1. In3S6Sb [P2_1/m, no. 11]: DFT-r2SCAN formation enthalpy -0.62 eV per atom
2. BaSn [P63/mmc]: DFT-r2SCAN formation enthalpy -0.62 eV per atom
3. Cu2GeSn3Te6 [C2/m, no. 12]: SOGGA (remark: doubtful: it includes the strain energy of another functional's geometry) formation enthalpy -0.12 eV per atom
4. NbZn2In [P4/mmm]: MS-B86bl formation enthalpy -0.12 eV per atom
5. SrCaSnGeSe4 [P-1]: DFT-PBEsol (remark: doubtful: it relaxed to a cell whose proportions differ from the given one's by over 8%) formation enthalpy -1.13 eV per atom
6. AgF6NiRb2 [Fm-3m, no. 225]: DFT-PBEsol formation enthalpy -2.05 eV per atom
7. PrS2Tl [R-3m, no. 166]: DFT-PBEsol formation enthalpy -1.42 eV per atom
8. PtS6Sn2 [P-3m1, no. 164]: rev-vdW-DF2 formation enthalpy -0.50 eV per atom
9. MgNbPt2 [P4/mmm, no. 123]: PET-OMAD-S (machine-learned potential) formation enthalpy -0.72 eV per atom
10. Ba2Ni2Pd2Sb3 [I-4m2, no. 119]: DFT-r2SCAN formation enthalpy -0.59 eV per atom
11. Al3Mo2Nb4 [P-3m1, no. 164]: MS1 formation enthalpy -0.13 eV per atom
12. Hf5SSe9 [P3m1, no. 156]: DFT-r2SCAN (remark: doubtful: it includes the strain energy of another functional's geometry) formation enthalpy -1.58 eV per atom